First-principles data

At the r2SCAN on r2SCAN+rVV10 geometries level, an F atom (bonded to W; one of 4 alike) of intact adsorbed WF6 on bare amorphous Al2O3 (coverage 0.90 per nm²) (remark: one small patch, and a learned potential made the glass; partly dissociated, with a bond stretched by over 18%; at best metastable, as a reacted form is lower; less sure, as electrons probably drifted into a level that the hole pulls down) shows a Bader charge of F with the core hole (hole charge included) of 0.06 e and an increase in the adsorbate's Bader electron population with the core hole (an overestimate of the charge transfer) of 0.18.
According to r2SCAN on HSE06 geometries, substitutional Ga in diamond (carbon) (charge +1, spin 1, about C3v symmetry, nucleus: C with 4 C at 1.52 to 1.55 Å, 2.34 Å from the atom with the most spin, mean of 3 alike) (remark: probably depends on the cell's size; in a test radical the isotropic part was over 25% off the all-electron value) has an A$_{iso}$(¹³C) of 6.01 MHz and a b(¹³C) (where A∥ = a + 2b) of 2.01 MHz.
According to rev-vdW-DF2, the θ-CuAl$_2$(001) slab with one Nb atom substituted at the Cu site 1.0 Å below its Al-terminated surface has a vertical position of Nb above the clean surface's outermost atoms of -0.74 Å, a displacement Δr of Nb from its nominal lattice site of 0.44 Å, a shortest Nb–Al distance of 2.67 Å, a shortest Nb–Cu distance of 2.74 Å, a Bader net atomic charge Q(Nb) of -0.56 e and a maximum host-atom displacement Δr$_{max}$ of 1.03 Å.
At the RPBE//rev-vdW-DF2 level, the reaction Ru(acac)* → Ru* + acac* on Al/Ru-terminated RuAl(110) (acac: acetylacetonate) (remark: this method puts whole depositions too far uphill) shows a reaction energy with each species adsorbed separately of 0.09 eV.